| compound | symmetry | case | theory | remark | result |
|---|---|---|---|---|---|
| lanthanum silver aluminum germanide La3AgAl3Ge2 | P31m, No. 157 | - | DFT-LDA | - | density of electronic states g(E) within roughly 0.4 eV on either side of the Fermi level 0.442 states/eV per atom |
| hexagonal zirconium(II) oxide | P-62m, No. 189 | Sc substitutional on Zr (ScZr) (6-fold site), 16.7% Sc | optB88-vdW | - | density of electronic states g(E) within roughly 0.4 eV on either side of the Fermi level 0.305 states/eV per atom |
| La2Rh2In3 | C2/m | - | HISS | - | density of electronic states g(E) within roughly 0.4 eV on either side of the Fermi level 0.498 states/eV per atom |
| Ba2Pd4ZnAs3 | P-4m2 | - | GGA-PBEsol | - | density of electronic states g(E) within roughly 0.4 eV on either side of the Fermi level 0.485 states/eV per atom |
| Ag5SnSe6 | C2/m | neutral Se-on-Ag antisite (site 3 of 3), 36-atom cell | HSE06 hybrid DFT | - | density of electronic states g(E) within roughly 0.4 eV on either side of the Fermi level 0.334 states/eV per atom |
| Ti4Rh3 intermetallic | R-3, No. 148 | neutral Ti vacancy (VTi) (next to 8 Ti), 28-atom cell | TM | - | density of electronic states g(E) within roughly 0.4 eV on either side of the Fermi level 1.161 states/eV per atom |
| SrMg5 | P4/mmm | neutral Sr vacancy, 54-atom cell | r2SCAN+SOC | - | density of electronic states g(E) within roughly 0.4 eV on either side of the Fermi level 0.483 states/eV per atom |
| CaMg6Cu6 | C2/m | - | DFT-LDA | - | density of electronic states g(E) within roughly 0.4 eV on either side of the Fermi level 0.418 states/eV per atom |
| niobium vanadium boride Nb3VB4 | Cm, No. 8 | - | AM05 | - | density of electronic states g(E) within roughly 0.4 eV on either side of the Fermi level 0.288 states/eV per atom |
| strontium manganese iron oxide Sr3Mn2FeO9 | P3m1, No. 156 | - | r2SCAN meta-GGA | doubtful | density of electronic states g(E) within roughly 0.4 eV on either side of the Fermi level 0.215 states/eV per atom; spin polarization near the Fermi level 54.16 % |
| GaVCGe | - | freestanding sheet | MS2 | - | density of electronic states g(E) within roughly 0.4 eV on either side of the Fermi level 0.547 states/eV per atom |
| Nb6Mo5Al intermetallic | C2/m, No. 12 | Zr substitutional on Nb (ZrNb) (next to 2 Al, 6 Mo and 6 Nb), 1 in 12 | DFT-LDA | - | density of electronic states g(E) within roughly 0.4 eV on either side of the Fermi level 0.689 states/eV per atom |
| calcium zinc fluoride CaZnF5 | C2/c, No. 15 | Cd substitutional on Zn (CdZn), 1 in 4 | N12 | - | density of electronic states g(E) within roughly 0.4 eV on either side of the Fermi level 0.957 states/eV per atom |
| Ge2SbSe3 | P-1, No. 2 | neutral Ge vacancy (VGe) (3-fold site), 36-atom cell | r2SCAN+rVV10 | - | density of electronic states g(E) within roughly 0.4 eV on either side of the Fermi level 0.260 states/eV per atom |
| h-TiAl2 | - | Ag substitutional on Ti (AgTi), 12.5% Ag | HSE12s | - | density of electronic states g(E) within roughly 0.4 eV on either side of the Fermi level 0.331 states/eV per atom |
| Sn3Ge4Si5 | Pm | As substituting for Ge (next to 2 Ge and 2 Si), 1 in 8 | MS-PBEl | - | density of electronic states g(E) within roughly 0.4 eV on either side of the Fermi level 0.134 states/eV per atom |